We ran MACE-MPA-0 (machine-learned potential) on LaCo2Zn2 in I4/mmm and found that its minimum optical phonon frequency ω$_{min}$ at the Γ point (imaginary modes negative) is 93.14 cm⁻¹.

We ran PET-OMAD-S (machine-learned potential) on triclinic SrAsP$_{2}$ in P$\bar{1}$ and found that its minimum optical phonon frequency ω$_{min}$ at the Γ point (imaginary modes negative) is 68.66 cm⁻¹.

When orthorhombic TaW$_{5}$Mo in Fmm2 is calculated with DFT-PBEsol, the minimum optical phonon frequency ω$_{min}$ at the Γ point (imaginary modes negative) is 54.23 cm⁻¹.

When Pd6AuPt in P4/mmm is calculated with DFT-HSE06, the minimum optical phonon frequency ω$_{min}$ at the Γ point (imaginary modes negative) is 86.55 cm⁻¹.

We ran SevenNet-0 (machine-learned potential) on rock-salt NiO (+0.8% (001) biaxial strain) (remark: not the ground state) and found that its minimum optical phonon frequency ω$_{min}$ at the Γ point (imaginary modes negative) is 244.1 cm⁻¹.

We ran SevenNet-l3i5 (machine-learned potential) on rhombohedral Co$_{5}$PdFe$_{2}$ in R3m and found that its minimum optical phonon frequency ω$_{min}$ at the Γ point (imaginary modes negative) is 38.08 cm⁻¹.

When trigonal Ta$_{2}$GeSeTe in P3m1 is calculated with rev-vdW-DF2, the minimum optical phonon frequency ω$_{min}$ at the Γ point (imaginary modes negative) is 83.21 cm⁻¹.

When hexagonal CoWSb$_{2}$ in P6$_{3}$/mmc is calculated with DFT-HSE06, the minimum optical phonon frequency ω$_{min}$ at the Γ point (imaginary modes negative) is 86.43 cm⁻¹.